At the GFN1-xTB (tight binding) level, a 2D slab of MoSe2 (+1% in-plane uniaxial strain perpendicular to the shortest lattice vector) shows a softest optical mode frequency at q = 0 (negative if unstable) of 138.6 cm-1. According to DFT (PBEsol), BaHfInSi2 (Cmmm) (remark: doubtful: it includes the strain energy of another functional's geometry) has a ΔEf of -0.34 eV per atom. At the DFT (PBEsol) level, CdFeC2O6 (R-3) (on the lattice of CaCdC2O6) shows a mean nearest-neighbour (NN) spacing of 1.505 Å and a mean Fe-site bond distance (CN = 6) of 2.217 Å. At the r2SCAN meta-GGA level, GaAl4P4As (R3m) (at 6 GPa) shows a calculated energy gap of 1.61 eV. At the MACE-MPA-0 (machine-learned potential) level, GeNb2O6 (R3) shows a V/N of 14.1 Å³ per atom. At the DFT (PBE) level, AsGaInSb (R3m) shows a V/N of 30.1 Å³ per atom. According to DFT (PBE), CoFeNi (P3m1) ((0001) in-plane biaxial strain of +1%) has a V/N of 11.3 Å³ per atom. According to DFT (PBE), Hf5N8Si (R-3m) (under 15 GPa) has a calculated energy gap of 1.04 eV.